| crystal | symmetry | case | functional | result |
|---|---|---|---|---|
| HgZn6S7 | No. 160 | - | PET-MAD-S 1.6 (machine-learned potential) | ΔE_f -0.9 eV atom⁻¹ |
| Ti7C2N5 | No. 12 | - | r2SCAN meta-GGA | density of states within about 0.4 eV of the Fermi energy 0.369 states/eV per atom |
| 4H-silver | - | applied [1-100]–[11-20] shear of +3% | DFT-LDA | density of states within about 0.2 eV of the Fermi energy 0.271 states/eV per atom; average Fermi velocity 13.99 10⁵ m/s |
| MgRhSi2 | No. 11 | - | HSE06 hybrid DFT | ΔE_f -0.6 eV atom⁻¹ |